TaRh6Pt5 (No. 65), (010) surface, 11.6 Å slab
functional: mBEEF
work function φ: 5.25 eV

V2Pt2SSe7 (No. 6), tellurium substitutional on selenium (site 2 of 7), 1-in-14 replacement
functional: HSE06+D3(BJ)
net magnetic moment of the simulation cell (spin only): 4 Bohr magnetons
largest atomic spin magnetic moment: 1.332 Bohr magnetons

Cd3Zn4S3Te4 (No. 160), arsenic substitutional on tellurium (next to 1 Cd and 3 Zn), 1-in-12 replacement
functional: r2SCAN
computed largest eigenvalue gap in the neighborhood of the Fermi level: 0.508 eV
computed HOMO-LUMO energy gap ΔEHL: 0.000 eV

ScAlN2 (No. 115)
functional: HSE06
bulk modulus B: 175 GPa